Computed values

rhombohedral YTlSTe (R3m) by PET-MAD-S 1.6 (machine-learned potential) -> bulk modulus 30 GPa
cubic ordered YGa0.5Al0.5 (Fm-3m) by HSE -> bulk modulus 65 GPa
rhombohedral ordered Ba0.5Ca0.5Se (R-3m) by GGA-PBEsol -> bulk modulus 45 GPa
Zr2Se3Te (P3m1) by HSE06+D3(BJ) -> bulk modulus 40 GPa
trigonal Mg2Ir3Sb (P-3m1) by PET-MAD-S 1.6 (machine-learned potential) -> bulk modulus 156 GPa
orthorhombic ZrTa3Zn2 (Fmm2) by GGA-PBEsol -> bulk modulus 171 GPa
Cd3Zn2SeTe4 (R3m) by PET-OMat-S (machine-learned potential) -> bulk modulus 38 GPa
trigonal EuInAlGe2 (P3m1) by PET-OMat-S (machine-learned potential) -> bulk modulus 51 GPa
MgZn4Se4Te (Imm2) by PET-MAD-S 1.6 (machine-learned potential) -> bulk modulus 55 GPa
trigonal BaBi2O6 (P-31m) by PET-OMat-S (machine-learned potential) -> bulk modulus 65 GPa
trigonal SrZnAsH (P3m1) by MACE-MPA-0+D3(BJ) (machine-learned potential) -> bulk modulus 50 GPa
tetragonal SrCoRuGe2 (I-4m2) by GGA-PBEsol -> bulk modulus 91 GPa
cubic W3Al (Pm-3n) by GGA-PBEsol -> bulk modulus 270 GPa
LuSc2Sn3O6 (C2/m) by GGA-PBEsol -> bulk modulus 123 GPa
monoclinic CaTlInCl4 (Cm) by PET-OMAD-S (machine-learned potential) -> bulk modulus 12 GPa
cubic MgTiPtCu (F-43m) by SOGGA11 -> bulk modulus 130 GPa
cubic ScCo4Au (F-43m) by GGA-PBEsol -> bulk modulus 186 GPa
CdZn2In2O6 (R3m) by SevenNet-0 (machine-learned potential) -> bulk modulus 127 GPa
monoclinic Sr2Ag2S2Se (C2/m) by GGA-PBEsol -> bulk modulus 52 GPa
monoclinic V4Se4Br3Cl (Cm) by r²SCAN+D3(BJ) -> bulk modulus 32 GPa
orthorhombic WMoPtNi (Pmmm) by GGA-PBEsol -> bulk modulus 292 GPa
rhombohedral BaNiF6 (R-3) by GGA-PBEsol -> bulk modulus 31 GPa
VPdGa (P-62m) by GGA-PBEsol -> bulk modulus 180 GPa
hexagonal Hf4SiC2S (P-6m2) by PET-OMat-S (machine-learned potential) -> bulk modulus 164 GPa